Simulation summary

Calculations on P at the Σ11 (332)[1-10] symmetric tilt grain boundary in fcc Cu (substituting for Cu 1.4 Å from the boundary plane, one solute atom per 1.20 nm²) with r2SCAN (remark: this method missed its lab check) yield an E_seg relative to a substitutional site in bulk Cu (negative if bound) of -0.14 eV.
With r2SCAN+rVV10, we obtain for Ti at the coincidence interface of Cu(111) with two sheets of 2H-MoS2 (substituting on the most open Cu site, one solute atom per 1.04 nm², matched at 19:12 surface cells, rotated by 6.6°, MoS2 strained by -0.2% and -0.2%) (remark: not checked against measurements; an idealized interface, with no sites tried inside the MoS2) an E_seg relative to a substitutional site in bulk Cu (negative if bound) of -0.61 eV.
With r2SCAN, we obtain for Ni-segregated Cu(111)/wz-AlN(0001̄) coincidence interface, N-terminated (substituting on the most open Cu site, one solute atom per 0.72 nm², matched at 13:9 surface cells, rotated by 13.9°, AlN strained by -2.2% and -2.2%) (remark: not checked against measurements; an idealized interface, with no sites tried inside the AlN; the cell's two interfaces act on each other across the thin layer) an E_seg relative to a substitutional site in bulk Cu (negative if bound) of 0.30 eV.
Calculations on S at the Cu(111)/W(110) coincidence interface (one solute atom per 1.11 nm², matched at 10:8 surface cells, rotated by 5.3°, W strained by -0.3% and -2.3%) with PBEsol (remark: not checked against measurements; an idealized interface, with no sites tried inside the W) yield an E_seg at the most favorable segregation site, relative to a substitutional site in bulk Cu (negative if bound) of -0.60 eV.
With RPBE, we obtain for Ga at the coincidence interface of Cu(111) with N-terminated WC-type TaN(0001) (one solute atom per 0.66 nm², matched at 4:3 surface cells, rotated by 30°, TaN strained by -0.6% and -0.6%) (remark: not checked against measurements; an idealized interface, with no sites tried inside the TaN) an E_seg at the most favorable segregation site, relative to a substitutional site in bulk Cu (negative if bound) of -0.07 eV.
With PBEsol, we obtain for interfacial Ge in the coincidence cell of Cu(111) on Ta-terminated trigonal Ta₂N(0001) (one solute atom per 0.72 nm², matched at 13:9 surface cells, rotated by 13.9°, Ta2N strained by -1.2% and -1.2%) (remark: not checked against measurements; an idealized interface, with no sites tried inside the Ta2N) an E_seg at the most favorable segregation site, relative to a substitutional site in bulk Cu (negative if bound) of -0.28 eV.
Calculations on Mg at the coherent interface of Cu(111) with two sheets of h-BN (most stable interstitial site, one solute atom per 0.66 nm², matched at 1:1 surface cells, rotated by 0°, BN strained by 0.7% and 0.7%) with r2SCAN+rVV10 (remark: not checked against measurements; an idealized interface, with no sites tried inside the BN) yield an E_seg relative to a substitutional site in bulk Cu (negative if bound) of 0.62 eV.